First-principles data

## zinc-blende cadmium telluride (F-43m), Te_i, net spin 0 μB at charge +2 and 1 μB at charge +1
DD-r2SCAN results
remark: the same atoms are lower as another defect; one vibration describes it poorly; such values missed their lab check
effective phonon frequency ħΩ for charge state +2 in the +2/+1 configuration coordinate diagram: 11 meV
mean number of phonons emitted (Huang–Rhys factor) on relaxing in charge state +1 from the charge +2 geometry: 120
effective phonon frequency ħΩ for charge state +1 in the +2/+1 configuration coordinate diagram: 8 meV
FWHM at 0 K of the luminescence from electron capture by a centre of charge +2: 0.18 eV

## 4H-silicon carbide, C_Si–Mg_Si pair, 4H polytype, charge -1, spin 1/2, on the quasi-cubic site of Si and the quasi-cubic site of Si, about C1 symmetry, nucleus: Mg with 4 C at 2.07 to 2.26 Å, part of the defect, 2.26 Å from the atom with the most spin
DD-PBE0 on HSE06 geometries results
remark: the isotropic part lacks core polarization
A_iso(²⁵Mg): 4.40 MHz
²⁵Mg axial hyperfine parameter b (A∥ = a + 2b): -3.03 MHz

## a-InZnO (In:Zn = 5:1), O atom (neighbours In at 2.11 Å (which has 5 O), In at 2.12 Å (6 O), In at 2.13 Å (4 O); 2.41 Å from the defect) at an O vacancy (charge +2; the missing O was bonded to 4 In; nearest metals In at 2.4 Å, In at 2.4 Å, In at 2.6 Å, In at 2.7 Å and In at 3.6 Å)
r2SCAN ΔSCF results
remark: not checked against measurements; a learned potential made the glass; without the cell's charged background, about 0.2 eV higher per unit of positive charge
O 1s XPS binding energy shift vs. the mean over O atoms in the defect-free film: 0.29 eV

## HfZrO4 (Pc), La on Hf's site next to Ta on Hf's site, polar orthorhombic phase, Hf and Zr in alternate (001) planes, charge -2, atom: Zr with 8 O at 2.04 to 2.40 Å, 3.6 Å from the defect
r2SCAN meta-GGA results
remark: the ground state's spin is unsure
Zr Bader charge q (ground state): 2.66 e

## p(2×1)-O/Mo(110) (0.5 ML, threefold hollow), surface Mo atom (bonded to 2 O and 10 Mo, and to Co of the adsorbate; 1.0 Å below the adsorbate-free surface's top heavy atom) beside reacted dicobalt hexacarbonyl tert-butylacetylene (rearranged), coverage 0.55 per nm²
r2SCAN ΔSCF on r2SCAN+rVV10 geometries results
remark: its lab check passed, but had no case like this; other products may be lower
binding energy of the Mo 3d5/2 photoemission line (zero at the Fermi level, calibrated using one measured line): 228.27 eV
ΔEB(Mo 3d5/2) relative to the substrate line: 0.37 eV
initial-state contribution to the substrate-referenced molybdenum 3d5/2 binding-energy shift: 0.46 eV
relaxation contribution to the Mo 3d5/2 chemical shift with respect to the substrate peak: -0.09 eV

## boron nitride (BN) (F-43m), C_B–O_N pair, charge +1, spin 1/2, about C3v symmetry, nucleus: B with 4 N at 1.54 to 1.58 Å, 2.33 Å from the atom with the most spin, mean of 3 alike
DD-PBE0 on HSE06 geometries results
isotropic ¹¹B hyperfine coupling constant: 25.0 MHz
¹¹B anisotropic hyperfine constant b (A∥ = a + 2b): 2.47 MHz
CQ(¹¹B): 0.53 MHz
N↑ − N↓ in the atom's Voronoi cell: 0.025 electrons

## diamond-cubic germanium, Ga_Ge–N_Ge pair, at the measured lattice, charge -1, spin 1/2, about C3v symmetry, nucleus: Ga with 1 N at 2.14 Å and 3 Ge at 2.48 Å, part of the defect, 3.4 Å from the atom with the most spin
HSE06 hybrid DFT results
remark: the cell is far too small for this state; sensitive to the k-mesh
N↑ − N↓ in the atom's Voronoi cell: 0.027 electrons
site-projected net spin of s character (PAW sphere): -0.001 electrons
p-projected spin magnetization within the atom's PAW sphere: 0.016 electrons

## clean (10-10)-oriented slab of wurtzite ZnO, ligand transfer O* + PF5 → O-PF4* + F*, which hands F to a top Zn atom (originally bonded to 3 O), 1.34 nm² cell
r2SCAN+rVV10 results
remark: not checked against measurements
adsorption energy before reaction (negative if bound): -2.02 eV
reaction energy with the separated reactants as the zero of energy: -1.92 eV

## *RhH(PF3)4 → *Rh(PF3)4 + *H on Rh(111) predosed with hydrogen to 7.6 atoms nm⁻², 1.57 nm² cell
harmonic transition-state theory on RPBE//rev-vdW-DF2 results
remark: may be too fast, as any rise to the separated fragments isn't counted; the reactant is unbound in this method, so this means little
log10 of the rate constant of the forward reaction in s⁻¹ at 200 °C: 10.8
log10 of the rate constant of the forward reaction in s⁻¹ at 300 °C: 11.2
log10 of the rate constant of the forward reaction in s⁻¹ at 400 °C: 11.5

## wurtzite aluminum nitride, B_Al–S_N pair, charge +1, atom: Al with 3 N at 1.85 Å and 1 S at 2.26 Å, 2.3 Å from the defect
HSE06 ΔSCF on r2SCAN geometries results
remark: such values missed their lab check, which had only other elements
Al 2p core-level shift relative to the perfect crystal: 0.63 eV

## MgO (Fm-3m), Ga on Mg's site, net spin 0 μB at charge +1 and 1 μB at charge 0
HISS results
remark: one charge is never the lowest (negative U); from an extrapolated curve; such barriers missed their lab check, and real ones can be far lower
classical activation energy for electron capture at charge +1, from the CC diagram: 0.11 eV
Marcus-theory energy barrier to electron capture, initial charge +1: 0.12 eV

## a-InGaO (In:Ga = 1:2), In atom (bonded to 6 O at 2.01 to 2.59 Å), defect-free, quenched sample 3
HSE06 on r2SCAN geometries results
remark: such values missed their lab check, which had only other elements; a learned potential made the glass; the sign means little, as η is near 1
¹¹⁵In NMR quadrupolar coupling parameter C_Q: -242 MHz

## molybdenum monocarbide (MoC) (P-6m2), gallium diffusion by exchange with a vacancy, on Mo's site, paired with a vacancy of Mo, rich limits set by the pure elements or spontaneous vacancies, ignoring other compounds
optB86b-vdW on r2SCAN geometries results
remark: the same calculation in r2SCAN missed its lab check; diffusion in real samples may be far faster
Ea for diffusion, equilibrium cv, Mo-rich: 8.40 eV
Ea for diffusion, equilibrium cv, C-rich: 7.95 eV

## indiffusion of atomic fluorine at the nickel/silicon-terminated NiSi(111) surface, axes b < a < c, the most weakly bound atom of an adsorbed layer of 10.4 F atoms/nm² (8 per cell), with the others left on the surface, from its most stable site up to 2.15 Å deep to that 2.15 to 4.3 Å deep
rev-vdW-DF2 results
remark: not checked against measurements; metastable, as a structure with another adatom moved lies lower; the saddle leads to a state with a displaced host atom; not the effective barrier, as the route passes a lower minimum that would trap the atom
saddle-point energy relative to the initial site, ZPE not included: 0.23 eV

## CH3CH2OH* → CH3CH2O* + H* on Ir(111) precovered with 2.9 PF3/nm², 1.03 nm² cell
RPBE//rev-vdW-DF2 results
energy barrier for the surface reaction from the adsorbed initial state: 0.90 eV
reverse barrier height, Eb,rev, from products at infinite separation on the surface: 0.42 eV
change in apparent activation energy relative to the clean surface, both measured from the gas phase: 0.09 eV

## a-InGaO (In:Ga = 1:5), Ga atom (bonded to 4 O; 3.87 Å from the defect) (the lower in shift of 2 such) at an O vacancy (charge +2; the missing O was bonded to 3 Ga; nearest metals Ga at 1.8 Å, Ga at 1.9 Å, Ga at 3.3 Å, Ga at 3.5 Å and Ga at 3.6 Å)
r2SCAN meta-GGA results
remark: not checked against measurements; a learned potential made the glass; includes a lasting rearrangement of the glass; without the cell's charged background, about 0.2 eV higher per unit of positive charge; with the core hole its sign may differ
initial-state ΔBE(Ga 1s) vs. the Ga mean in the defect-free film: -0.19 eV
initial-state chemical shift of the Ga 1s XPS binding energy from the same atom's defect-free value: -0.28 eV